Simulation summary

- alpha-Al$_{2}$O$_{3}$, substitutional Mg impurity at the Al site next to a substitutional N impurity at the O site, ground-state configuration in each charge state: DFT-r2SCAN (remark: the supercell may bias an open shell's anisotropy; not checked against measurements) lowest principal value of the force dipole tensor at defect charge q = 0 (positive when it dilates the crystal) 8.3 eV, middle principal value of the elastic dipole tensor P$_{ij}$ at q = 0 (positive = expands the crystal) 9.2 eV, maximum eigenvalue of the elastic dipole tensor P$_{ij}$ for q = 0 (positive = expansive) 16.0 eV
- diamond cubic Si in Fd-3m, Sb on Si's site next to a vacancy of Si, in its lowest form at each charge: DD-r2SCAN (remark: the spin is unsure) lowest diagonal component of the elastic dipole tensor in its principal axes, for charge state +1 and a Fermi level at the valence band edge (positive if it swells the crystal) -11.7 eV, second-largest principal value of the elastic dipole tensor P$_{ij}$ at q = +1 with the Fermi level at the valence band edge (positive sign for expansion) -4.1 eV, largest principal value of the elastic dipole tensor in charge state +1 with the Fermi level at the VBM (positive for lattice expansion) 6.9 eV
- monoclinic HfO$_{2}$, substitutional Lu impurity at the Hf site next to a substitutional Sc impurity at the Hf site, ground-state configuration in each charge state: DD-r2SCAN (remark: the pair may not be bound; not checked against measurements) lowest diagonal component of the elastic dipole tensor in its principal axes, for charge state -2 and a Fermi level at the valence band edge (positive if it swells the crystal) 5.7 eV, second-largest principal value of the elastic dipole tensor P$_{ij}$ at q = -2 with the Fermi level at the valence band edge (positive sign for expansion) 6.2 eV, largest principal value of the elastic dipole tensor in charge state -2 with the Fermi level at the VBM (positive for lattice expansion) 15.4 eV
- ordered Hf$_{0.5}$Zr$_{0.5}$O$_{2}$ in Pc, No. 7, substitutional F impurity at the O site next to a substitutional Ta impurity at the Hf site, ordered alloy, ground-state structure in each charge state: DFT-r2SCAN (remark: the pair may not be bound; not checked against measurements) lowest diagonal component of the elastic dipole tensor in its principal axes, for charge state +2 and a Fermi level at the valence band edge (positive if it swells the crystal) -6.9 eV, second-largest principal value of the elastic dipole tensor P$_{ij}$ at q = +2 with the Fermi level at the valence band edge (positive sign for expansion) -2.4 eV, largest principal value of the elastic dipole tensor in charge state +2 with the Fermi level at the VBM (positive for lattice expansion) 3.7 eV
- low quartz (SiO$_{2}$), substitutional Mg impurity at the Si site next to a substitutional S impurity at the O site, ground-state configuration in each charge state: DFT-r2SCAN (remark: the supercell may bias an open shell's anisotropy; not checked against measurements) lowest diagonal component of the elastic dipole tensor in its principal axes, for charge state -1 and a Fermi level at the valence band edge (positive if it swells the crystal) 1.8 eV, second-largest principal value of the elastic dipole tensor P$_{ij}$ at q = -1 with the Fermi level at the valence band edge (positive sign for expansion) 2.7 eV, largest principal value of the elastic dipole tensor in charge state -1 with the Fermi level at the VBM (positive for lattice expansion) 13.2 eV
- wurtzite GaN, substitutional Os impurity at the Ga site, ground-state configuration in each charge state: DFT-HSE06 (remark: not checked against measurements) lowest diagonal component of the elastic dipole tensor in its principal axes, for charge state +2 and a Fermi level at the valence band edge (positive if it swells the crystal) 1.4 eV, second-largest principal value of the elastic dipole tensor P$_{ij}$ at q = +2 with the Fermi level at the valence band edge (positive sign for expansion) 8.5 eV, largest principal value of the elastic dipole tensor in charge state +2 with the Fermi level at the VBM (positive for lattice expansion) 9.3 eV
- baddeleyite (ZrO$_{2}$), substitutional Cl impurity at the O site next to the F interstitial, ground-state configuration in each charge state: DFT-r2SCAN (remark: not checked against measurements) lowest principal value of the force dipole tensor at defect charge q = 0 (positive when it dilates the crystal) 4.2 eV, middle principal value of the elastic dipole tensor P$_{ij}$ at q = 0 (positive = expands the crystal) 12.5 eV, maximum eigenvalue of the elastic dipole tensor P$_{ij}$ for q = 0 (positive = expansive) 18.3 eV
- wurtzite AlN in P63mc, Ge on Al's site next to Hf on Al's site, in its lowest form at each charge: DFT-HSE06 (remark: not checked against measurements) lowest diagonal component of the elastic dipole tensor in its principal axes, for charge state -2 and a Fermi level at the valence band edge (positive if it swells the crystal) 12.9 eV, second-largest principal value of the elastic dipole tensor P$_{ij}$ at q = -2 with the Fermi level at the valence band edge (positive sign for expansion) 28.6 eV, largest principal value of the elastic dipole tensor in charge state -2 with the Fermi level at the VBM (positive for lattice expansion) 31.0 eV
- 3C-SiC, substitutional Al impurity at the Si site next to a substitutional B impurity at the Si site, ground-state configuration in each charge state: DFT-HSE06 (remark: not checked against measurements) lowest principal value of the force dipole tensor at defect charge q = 0 (positive when it dilates the crystal) -6.3 eV, middle principal value of the elastic dipole tensor P$_{ij}$ at q = 0 (positive = expands the crystal) -0.3 eV, maximum eigenvalue of the elastic dipole tensor P$_{ij}$ for q = 0 (positive = expansive) 1.1 eV